Calculated properties

According to HISS, SSnTe (R-3m) has a theoretical E_g of 0.0 eV.

At the DD-RSH-CAM level, cesium hexafluoronickelate(IV) (Cs2NiF6) (Fm-3m) shows a theoretical E_g of 8.3 eV.

According to HSEsol, vanadium palladium silicide (VPdSi2) (P4/mmm) has a theoretical E_g of 0.0 eV.

According to r2SCAN meta-GGA, Ca3STe2 (I4/mmm) has a theoretical E_g of 2.0 eV.

At the DFT (PBEsol) level, SiSn2Ti6 (P-62m) shows a theoretical E_g of 0.0 eV.

At the PBEsol+DMFT level, hafnium niobium selenide (HfNbSe4) (P2/m) shows a theoretical E_g of 0.0 eV.

At the r2SCAN+D3(BJ) level, ordered Hg0.25Zn0.75S0.75Se0.25 (R3m) shows a theoretical E_g of 1.2 eV.

At the N12-SX level, ordered Ga0.5Al0.5P0.5As0.5 (R3m) shows a theoretical E_g of 2.2 eV.

At the HSE03 level, ordered Cd0.5Zn0.5Te (Pmn21) shows a theoretical E_g of 1.6 eV.

According to r2SCAN meta-GGA, BrNaO6Ra2 (Fm-3m) (-1.5% biaxial strain in the (001) plane) has a theoretical E_g of 1.3 eV.

According to HSE06 hybrid DFT, Co2Ge2Si (P-3m1) has a theoretical E_g of 0.0 eV.

At the HSE06 hybrid DFT level, platinum copper antimonide (Pt6CuSb) (Fm-3m) shows a theoretical E_g of 0.0 eV.